First-principles data

At the DFT (r2SCAN) level, Li8Tc6O25 (P1, No. 1) (treated as non-magnetic) shows a crystallographic density Dx of 3.62 g/cm³ and a cohesive energy of 4.90 eV atom⁻¹.
At the DFT (r2SCAN) level, Ca4N3 (I-43d, No. 220) shows a crystallographic density Dx of 3.11 g/cm³, an energy above the convex hull of competing phases of 144 meV atom⁻¹, a cohesive energy of 4.02 eV atom⁻¹ and a total DOS at the Fermi energy of 0.80 per eV per atom.
According to hybrid DFT (HSE06), LiCa2Ir (Fm-3m, No. 225) has a calculated band gap Eg of 0.0 eV.
At the DFT (r2SCAN) level, Sc2FeGa8 (P4/mmm, No. 123) shows a volume of 16 Å³ per atom.
At the r²SCAN0 level, Cs2NaAl3F12 (R-3m, No. 166) shows a calculated minimum direct band gap of 10.92 eV, a crystallographic density Dx of 3.89 g/cm³ and an energy above the convex hull of competing phases of -29 meV atom⁻¹.
At the hybrid DFT (HSE06) level, BOF (Pca21) shows a calculated band gap Eg of 11.2 eV.
At the r²SCAN+rVV10 level, CoRuP (Pnma, No. 62) shows a volume of 12 Å³ per atom.
According to r²SCAN+rVV10, Ba4P2Te (R-3m, No. 166) has a volume of 39 Å³ per atom.